Calculations on YbAlB4 [Pbam] with DFT (PBEsol) yield a density ρ of 6.92 g cm⁻³, an energy above the lowest-energy combination of other phases of -50 meV atom⁻¹ and a Fermi-level density of states of 0.31 per eV per atom.
With r2SCAN+rVV10, we obtain for the (20-1) surface of MnCr2Se4 [C2/m] an E_vac − E_CBM (semilocal DFT) of 4.60 eV and an E_vac − E_VBM (semilocal DFT) of 5.21 eV.
Calculations on Al3BaSi (110) [I4mm] with DFT (r2SCAN) yield a surface energy per unit area of 0.80 J m-2.
Calculations on potassium tetrafluoropalladate(II) [C2/m] with r2SCAN+rVV10 yield a volume of 16.6 Å³/atom.
With r2SCAN+U, we obtain for TiCr3Li3O8 [R-3m] a ΔE_f of -2.54 eV/atom.
With r2SCAN+rVV10, we obtain for La5AsS4 [C2/m] a mean specific surface energy of the Wulff polyhedron of 0.821 J m-2, a particle flatness (Wulff model) of 1.01, an elongation of the Wulff shape of 1, a Wulff shape sphericity Ψ of 0.81 and a formation energy E_f of 5 nm NPs of -2.151 eV/atom.
Calculations on SrTm2O4 [Pnma] with r2SCAN+rVV10 yield a K_0 of 138 GPa.
With r2SCAN+rVV10, we obtain for AgCdInS3 [I-42d] a G of 14 GPa and an E of 40 GPa.